Within PBEsol on HSE06 bands + spin-orbit coupling, rhombohedral ordered CdS<sub>0.5</sub>Se<sub>0.5</sub> [R3m, rhombohedral] (biaxially strained by +3% in the (0001) plane) (remark: doubtful) is found to have a 300 K electron mobility averaged over x, y and z of 499.9 cm²/Vs, an average electron mobility in the strained plane at 300 K of 510.0 cm²/Vs, an electron drift mobility at 300 K, perpendicular to the strain plane of 479.8 cm²/Vs, a directionally averaged hole mobility at 300 K of 32.48 cm²/Vs, an average hole mobility in the strained plane at 300 K of 27.64 cm²/Vs and a hole mobility μ<sub>⊥</sub> at 300 K (perpendicular to the strain plane) of 42.15 cm²/Vs.

rhombohedral Au1 In1 S2 [R-3m, rhombohedral] was studied in PBEsol on HSE06 bands + spin-orbit coupling, where its 300 K electron mobility averaged over x, y and z equals 291.1 cm²/Vs, its μ<sub>e</sub>,ab (300 K) equals 213.3 cm²/Vs, its electron mobility μ<sub>e</sub> in the c direction at 300 K equals 446.8 cm²/Vs, its directionally averaged hole mobility at 300 K equals 30.09 cm²/Vs, its hole mobility perpendicular to the c axis at 300 K equals 21.50 cm²/Vs and its μ<sub>h</sub> along c at 300 K equals 47.27 cm²/Vs.

Within PBEsol on HSE06 bands + spin-orbit coupling, rhombohedral Au1 Ba2 P1 [R-3m, rhombohedral] is found to have a 300 K electron mobility averaged over x, y and z of 134.1 cm²/Vs, a μ<sub>e</sub>,ab (300 K) of 127.9 cm²/Vs and an electron mobility μ<sub>e</sub> in the c direction at 300 K of 146.5 cm²/Vs.

Within PBEsol on HSE06 bands + spin-orbit coupling, In2Al2N3P [C2] is found to have a 300 K electron mobility averaged over x, y and z of 933.6 cm²/Vs and a directionally averaged hole mobility at 300 K of 126.2 cm²/Vs.

trigonal Ba1 Cd2 P2 [P-3m1, trigonal] was studied in PBEsol on HSE06 bands + spin-orbit coupling, where its 300 K electron mobility averaged over x, y and z equals 450.8 cm²/Vs, its μ<sub>e</sub>,ab (300 K) equals 562.1 cm²/Vs, its electron mobility μ<sub>e</sub> in the c direction at 300 K equals 228.1 cm²/Vs, its directionally averaged hole mobility at 300 K equals 126.5 cm²/Vs, its hole mobility perpendicular to the c axis at 300 K equals 150.4 cm²/Vs and its μ<sub>h</sub> along c at 300 K equals 78.67 cm²/Vs.

orthorhombic Al2 In1 N3 [Imm2, orthorhombic] (biaxially strained by -0.5% in the (010) plane) was studied in PBEsol on HSE06 bands + spin-orbit coupling, where its 300 K electron mobility averaged over x, y and z equals 631.3 cm²/Vs, its average electron mobility in the strained plane at 300 K equals 630.8 cm²/Vs, its electron drift mobility at 300 K, perpendicular to the strain plane equals 632.3 cm²/Vs, its directionally averaged hole mobility at 300 K equals 22.25 cm²/Vs, its average hole mobility in the strained plane at 300 K equals 31.14 cm²/Vs and its hole mobility μ<sub>⊥</sub> at 300 K (perpendicular to the strain plane) equals 4.481 cm²/Vs.

Within PBEsol on HSE06 bands + spin-orbit coupling, rhombohedral ordered Sc<sub>0.5</sub>Al<sub>0.5</sub>N [R-3m, rhombohedral] (shear strain of +4.5% between the [1-100] and [11-20] directions) is found to have a 300 K electron mobility averaged over x, y and z of 494.9 cm²/Vs and a directionally averaged hole mobility at 300 K of 337.4 cm²/Vs.

MgZnO2 [P63mc] (at 6 GPa) was studied in PBEsol on HSE06 bands + spin-orbit coupling, where its 300 K electron mobility averaged over x, y and z equals 220.2 cm²/Vs, its μ<sub>e</sub>,ab (300 K) equals 241.5 cm²/Vs and its electron mobility μ<sub>e</sub> in the c direction at 300 K equals 177.7 cm²/Vs.